DFT results

gaseous PtI, name: platinum monoiodide
functional: ωB97X-D3(BJ)
Pt Hirshfeld charge: 0.21 e
I Hirshfeld charge: -0.21 e
Hirshfeld atomic spin population of platinum: 0.94
Hirshfeld atomic spin population of iodine: 0.06

gaseous PtS⁺, quartet, cation of: platinum monosulfide
functional: ωB97X-D3(BJ)
Pt Hirshfeld charge: 0.69 e
S Hirshfeld charge: 0.31 e
Hirshfeld atomic spin population of platinum: 1.39
Hirshfeld atomic spin population of sulfur: 1.61

gaseous Pt(OAc)2⁺, doublet, cation of: bis(acetato)platinum
functional: ωB97X-D3(BJ)
Pt Hirshfeld charge: 0.74 e
Hirshfeld charge on each acetato ligand: 0.13 e
Hirshfeld atomic spin population of platinum: 0.74
Hirshfeld spin population on each acetato ligand: 0.13

gaseous PtCl2(CO)⁻, doublet, anion of: carbonyldichloroplatinum
functional: ωB97X-D3(BJ)
Pt Hirshfeld charge: 0.09 e
Hirshfeld (stockholder) charge of each Cl atom: -0.46 e
Hirshfeld fragment charge of CO: -0.18 e
Hirshfeld atomic spin population of platinum: 0.66
min. Hirshfeld spin on one Cl atom: 0.07
max. Hirshfeld spin on any one Cl atom: 0.21

gaseous Pt(CO)2(PH3), name: dicarbonyl(phosphine)platinum
functional: ωB97X-D3(BJ)
Pt Hirshfeld charge: 0.05 e
Hirshfeld charge q(CO) of each carbonyl ligand: -0.09 e
Hirshfeld charge of the phosphine ligand: 0.13 e

gaseous Pt(CO)⁺, doublet, cation of: carbonylplatinum
functional: ωB97X-D3(BJ)
Pt Hirshfeld charge: 0.75 e
Hirshfeld fragment charge of CO: 0.25 e
Hirshfeld atomic spin population of platinum: 0.93
Hirshfeld spin on the bound CO: 0.07

gaseous PtF3⁻, singlet, anion of: platinum trifluoride
functional: ωB97X-D3(BJ)
Pt Hirshfeld charge: 0.24 e
minimum Hirshfeld charge on a single F atom: -0.45 e
highest net charge on an individual fluorine atom from Hirshfeld population analysis: -0.35 e

gaseous Pt(allyl)2, name: bis(allyl)platinum
functional: ωB97X-D3(BJ)
Pt Hirshfeld charge: 0.27 e
Hirshfeld charge on each allyl ligand: -0.14 e

gaseous PtCl2⁺, quartet, cation of: platinum dichloride
functional: ωB97X-D3(BJ)
Pt Hirshfeld charge: 0.75 e
Hirshfeld (stockholder) charge of each Cl atom: 0.12 e
Hirshfeld atomic spin population of platinum: 1.82
Hirshfeld spin on each Cl: 0.59

gaseous Pt(PMe3), name: (trimethylphosphine)platinum
functional: ωB97X-D3(BJ)
Pt Hirshfeld charge: -0.21 e
Hirshfeld charge on the trimethylphosphine ligand: 0.22 e

gaseous Pt(CO)2(NH3), name: amminedicarbonylplatinum
functional: ωB97X-D3(BJ)
Pt Hirshfeld charge: 0.07 e
Hirshfeld charge q(CO) of each carbonyl ligand: -0.13 e
sum of Hirshfeld atomic charges over the NH3 ligand: 0.20 e

gaseous PtCl(CO)⁺, singlet, cation of: carbonylchloroplatinum
functional: ωB97X-D3(BJ)
Pt Hirshfeld charge: 0.69 e
Cl Hirshfeld charge: 0.03 e
Hirshfeld fragment charge of CO: 0.28 e

gaseous Pt(acac)2, name: bis(acetylacetonato)platinum
functional: ωB97X-D3(BJ)
Pt Hirshfeld charge: 0.34 e
Hirshfeld charge on each acetylacetonato ligand: -0.17 e